According to HSE12s, the (001) surface of ZrGa2Al3 [C2/c] (15.6 Å film) (remark: doubtful: it includes the strain energy of another functional's geometry) has a surface energy of 0.80 J m⁻². According to HISS, Mg5MnS6 [C2/m, monoclinic] has a computed widest band gap in the vicinity of the Fermi level of 3.683 eV, a computed ε(lowest unoccupied) − ε(highest occupied) of 3.683 eV and a largest local spin magnetic moment μ_spin of 4.620 μB.